Simulation summary

## RuBiO3 (P4mm)
DFT-PBEsol results
E_form: -0.91 eV per atom

## ScGe2SbS5, nanosheet, +0.5% biaxial strain in its plane
PBEsol+SOC results
remark: doubtful
IP: 6.44 eV